Calculated properties

| Compound | Space group | Case | Method | Remark | Result |
|---|---|---|---|---|---|
| Ba2ZrTiO6 | P4/mmm | - | revTPSS | - | hole mass (harmonic mean over directions) 1.211 m_e |
| trigonal Rb₃As₅O₉ | P31m | - | r2SCAN | - | hole mass (harmonic mean over directions) 2.059 m_e; shear modulus (Hill average) 7.25 GPa; Young's modulus (Hill average) 18.93 GPa; elastic constant C11 33.07 GPa; elastic constant C12 11.54 GPa |
| rhombohedral LaBiAl₂O₆ | R32 | - | LDA | - | hole mass (harmonic mean over directions) 1.832 m_e |
| InGa2AlO6 | Cm | +3% uniaxial strain along [010], other dimensions held | PBEsol | doubtful | hole mass (harmonic mean over directions) 0.856 m_e |
| orthorhombic SrPbTi₂O₆ | Amm2 | - | r2SCAN | doubtful | hole mass (harmonic mean over directions) 0.992 m_e |
| pyrochlore indium germanate | - | - | LDA | doubtful | hole mass (harmonic mean over directions) 1.806 m_e |
| orthorhombic Sn₂BiNbO₆ | Amm2 | - | WC | doubtful | hole mass (harmonic mean over directions) 0.789 m_e |
| monoclinic Ge₂Bi₂Te₅ | Cm | - | GLLB-SC | - | hole mass (harmonic mean over directions) 0.277 m_e |
| monoclinic tin tetrachloride | P2/c | - | rev-vdW-DF2 | doubtful | hole mass (harmonic mean over directions) 1.522 m_e |
| trigonal WMoSe₂Te₂ | P3m1 | - | PBE+D3(BJ) | - | hole mass (harmonic mean over directions) 1.032 m_e |
| monoclinic HfSnCl₈ | P2 | - | PBE | doubtful | hole mass (harmonic mean over directions) 2.506 m_e |
| rhombohedral Ge₃Sn₃N₈ | R3 | - | PBE | doubtful | hole mass (harmonic mean over directions) 1.687 m_e |
| rhombohedral MgCdPbGeO₆ | R3 | - | PBEsol | - | hole mass (harmonic mean over directions) 1.845 m_e |
| orthorhombic CdZnGeO₄ | Imma | - | PBEsol | - | hole mass (harmonic mean over directions) 1.076 m_e |
| tetragonal HfSnSi₂O₈ | I4̄m2 | - | PBE | - | hole mass (harmonic mean over directions) 2.350 m_e; shear modulus (Hill average) 94.19 GPa; Young's modulus (Hill average) 243.9 GPa; elastic constant C11 362.4 GPa; elastic constant C12 52.81 GPa |
| tetragonal PbMg₄S₅ | I4/mmm | - | PBEsol | - | hole mass (harmonic mean over directions) 0.102 m_e |
| rhombohedral K₄Cl₃Br | R3̄m | (0001)-plane biaxial strain: +1% | r2SCAN | - | hole mass (harmonic mean over directions) 2.397 m_e; energy relative to the unstrained cell 0.506 meV/atom; mean in-plane stress, positive in tension 0.248 GPa |
| tetragonal Al₃InN₄ | I4/mmm | constrained to the Sc₃InN₄ lattice | SCAN | - | hole mass (harmonic mean over directions) 0.492 m_e |
| YScInN3 | Cmmm | - | PBEsol | - | hole mass (harmonic mean over directions) 0.378 m_e; energy relative to the I4mm order 7.334 meV/atom |
| orthorhombic HfZr₂TiO₈ | C222 | - | mBJ | doubtful | hole mass (harmonic mean over directions) 3.528 m_e |
| tetragonal CdSnO₂ | P4/nmm | - | LDA | - | hole mass (harmonic mean over directions) 0.642 m_e |
| orthorhombic InGa₄P₅ | Imm2 | +3% uniaxial deformation along [100] | PBE | - | hole mass (harmonic mean over directions) 0.176 m_e; energy relative to the unstrained cell 6.597 meV/atom; uniaxial stress, positive in tension 3.274 GPa |
| Tl3SbTe3 | R3m | +1.5% shear strain between [1-100] and [0001] | PW91 | - | hole mass (harmonic mean over directions) 0.556 m_e |
| trigonal Mg₂CdZn₃O₆ | P3m1 | (112̄0)-plane biaxial strain: +1% | PBEsol+D3 | - | hole mass (harmonic mean over directions) 1.091 m_e; energy relative to the unstrained cell 1.944 meV/atom; mean in-plane stress, positive in tension 3.121 GPa |